DFT results

crystal & symmetry & case & functional & remark & result \\
\hline
HfAuIn & P-6m2 & (11-20) slab, 4.7 Å film & BEEF-vdW & doubtful & D(E) averaged from about 0.2 eV below to about 0.2 eV above E_F 1.095 states/eV per atom \\
SrLa4Pt4 & - & (100) thin film, about 10 Å thick (on the ordered crystal's own axes), with Sc for the outermost La & r2SCAN meta-GGA & - & D(E) averaged from about 0.2 eV below to about 0.2 eV above E_F 0.701 states/eV per atom \\
Hf3Ir2CuAl3 & P-62m & (10-10) slab, 18.6 Å film & DFT (PBEsol) & - & D(E) averaged from about 0.2 eV below to about 0.2 eV above E_F 0.506 states/eV per atom \\
Y4AuAl3 & P4/mmm & (110) slab, 7.6 Å film & r2SCAN meta-GGA & - & D(E) averaged from about 0.2 eV below to about 0.2 eV above E_F 0.860 states/eV per atom \\
Si4CGe3 & P3m1 & (11-20) surface, 5.5 Å film & r2SCAN meta-GGA & doubtful & D(E) averaged from about 0.2 eV below to about 0.2 eV above E_F 0.192 states/eV per atom \\
FeN2 & Pnnm & (010) surface, 11.4 Å film & DFT (PBEsol) & - & D(E) averaged from about 0.2 eV below to about 0.2 eV above E_F 0.626 states/eV per atom \\
Nb3VTe8 & R-3m & isolated sheet, 3 layers & DFT-LDA & not the ground state & D(E) averaged from about 0.2 eV below to about 0.2 eV above E_F 0.747 states/eV per atom; spin polarization near the Fermi level -1.12 %; largest local magnetic moment (spin contribution) 1.166 Bohr magnetons \\
Ti4Mo3 & - & (10-11) thin film, about 11 Å thick ({433} on the underlying cubic axes), with Ta for the outermost Ti & HSEsol & - & D(E) averaged from about 0.2 eV below to about 0.2 eV above E_F 0.937 states/eV per atom \\
LaScPd2 & P4/mmm & (110) slab, 4.8 Å film & r2SCAN meta-GGA & - & D(E) averaged from about 0.2 eV below to about 0.2 eV above E_F 0.719 states/eV per atom \\
TaPt2S2Se4 & Cm & - & r2SCAN+D3(BJ) & - & D(E) averaged from about 0.2 eV below to about 0.2 eV above E_F 0.426 states/eV per atom \\
La3Pt2NiZnSn2 & Amm2 & (010) slab, 6.5 Å film & DFT (PBEsol) & - & D(E) averaged from about 0.2 eV below to about 0.2 eV above E_F 0.739 states/eV per atom \\
ScV2 & I4/mmm & - & DFT (PBEsol) & - & D(E) averaged from about 0.2 eV below to about 0.2 eV above E_F 0.994 states/eV per atom; average electron speed at the Fermi level 2.673 10⁵ m/s \\
PdAu3Cu2In3 & P-62m & - & BLYP & - & D(E) averaged from about 0.2 eV below to about 0.2 eV above E_F 0.343 states/eV per atom \\
TaGeSb & - & (100) thin film, about 7 Å thick (on the ordered crystal's own axes), with V for the outermost Ta & DFT (PBEsol) & - & D(E) averaged from about 0.2 eV below to about 0.2 eV above E_F 0.576 states/eV per atom; spin polarization near the Fermi level -4.13 %; largest local magnetic moment (spin contribution) 1.473 Bohr magnetons \\
MoNi2 & I4/mmm & (001) slab, 16.1 Å film & DFT-LDA & - & D(E) averaged from about 0.2 eV below to about 0.2 eV above E_F 1.056 states/eV per atom \\
fcc Zr & - & - & HISS & - & D(E) averaged from about 0.2 eV below to about 0.2 eV above E_F 1.131 states/eV per atom; average electron speed at the Fermi level 5.389 10⁵ m/s \\